DFT results

DFT-r2SCAN gives Cd$_{6}$BeS$_{3}$Te$_{4}$ [R3m, No. 160] a D$_{calc}$ of 5.267 g cm⁻³, an average distance from each atom to its closest neighbor of 2.587 angstrom, a lattice parameter a of 4.333 angstrom, a c-axis lattice parameter of 75.05 angstrom and an average Be-site bond length (4 nearest neighbors) of 2.558 angstrom.
BEEF-vdW gives NpRh2Ge2 [I4/mmm] (+4.5% uniaxial strain along [001], other dimensions held) (remark: doubtful: the cell isn't fully relaxed) a density of states N(E) averaged over approximately E$_{F}$ ± 0.2 eV of 1.662 states/eV per atom, a spin polarization P close to the Fermi level of 72.32 %, a maximum spin magnetic moment on a single atom of 4.042 Bohr magnetons, a strain energy per atom of 22.23 meV per atom and an applied uniaxial stress (σ > 0 for tension) of 7.747 GPa.
BEEF-vdW gives Ga$_{7}$N$_{2}$As$_{3}$Sb$_{2}$ [R3m, No. 160] a theoretical band gap of 0.00 eV.
PBEsol+DMFT predicts that MnCoB$_{2}$ [Pmc2$_{1}$, No. 26] (pressurized to 4 GPa) has a long-time d-shell moment in the paramagnet (maximum over sites) of 0.875 Bohr magnetons, a largest instantaneous d-electron local moment of 2.068 Bohr magnetons and a quasiparticle mass renormalization of 1.797.
DFT (LDA) gives SnTiH$_{6}$ [Fm$\bar{3}$m, No. 225] an incompressibility of 40 GPa.
PBEsol+DMFT gives Fe$_{6}$PtPd [Fm$\bar{3}$m, No. 225] (uniaxial strain ∥ [001]: +1.5%) a long-time d-shell moment in the paramagnet (maximum over sites) of 2.071 Bohr magnetons and a largest instantaneous d-electron local moment of 2.528 Bohr magnetons.
r²SCAN+rVV10 gives PdSeBr [C2/m, No. 12] a CBM effective mass of 0.48 m_e.
DFT-PBEsol gives red lead (Pb$_{3}$O$_{4}$) ((100) biaxial strain, ε = -1%) a CBM effective mass of 0.36 m_e.